Within MS-PBEl, S(O) in barium strontium ruthenium oxide (Ba2SrRuO6) (space group R-3) (1-in-18 replacement) (remark: not the ground state) is found to have a density of states within about 0.4 eV of the Fermi level of 0.349 states/eV per atom, a spin polarisation near the Fermi level of 86.66 %, a net spin moment of the cell of 6 μB and a largest spin moment on one atom of 1.397 μB.
Within r²SCAN, V(W)^{0} in Nb4WC2N3 (space group P-6m2) (40 atoms per supercell) is found to have a density of states within about 0.4 eV of the Fermi level of 0.439 states/eV per atom.
Within HSE, Ta8CaPd7 (space group Cm) (close pair) is found to have a density of states within about 0.4 eV of the Fermi level of 0.543 states/eV per atom.
Pd(Au) (14-fold site) in intermetallic Mg4Au3Cu (space group R-3m) (1-in-12 replacement) was studied in WC, where its density of states within about 0.4 eV of the Fermi level equals 0.275 states/eV per atom.
intermetallic Sr2Au2Al (space group C2/m) was studied in mBEEF, where its density of states within about 0.4 eV of the Fermi level equals 0.617 states/eV per atom.
A neutral C interstitial in HfTa4VC4 (space group P2/m) (30-atom cell) was studied in r²SCAN+SOC, where its density of states within about 0.4 eV of the Fermi level equals 0.371 states/eV per atom.
Within rMS-RPBEl, Mn(Cr) in intermetallic HfWCr4 (space group F-43m) (1-in-16 replacement) is found to have a density of states within about 0.4 eV of the Fermi level of 1.060 states/eV per atom.
Within HSE12, Zn(Zr)^{0} in intermetallic ZrMoZn4 (space group F-43m) (24 atoms per supercell) is found to have a density of states within about 0.4 eV of the Fermi level of 0.421 states/eV per atom.